Calculated properties

r²SCAN gives α-NbO2 (space group I41/a) (+0.5% biaxial strain in the (001) plane) an energy relative to the unstrained cell of 0.679 meV/atom and a mean in-plane stress, positive in tension of 1.849 GPa. WC predicts that Si-III (+3.6% uniaxial strain along [001], other dimensions held) has an energy relative to the unstrained cell of 12.71 meV/atom and a uniaxial stress, positive in tension of 6.143 GPa. r²SCAN predicts that GaAl3N2P2 (space group P3m1) (+0.75% biaxial strain in the (11-20) plane) has an energy relative to the unstrained cell of 1.232 meV/atom and a mean in-plane stress, positive in tension of 1.851 GPa. r²SCAN gives CaTiF₆ (space group #225) (+1% biaxial strain in the (001) plane) an energy relative to the unstrained cell of 1.252 meV/atom and a mean in-plane stress, positive in tension of 1.677 GPa.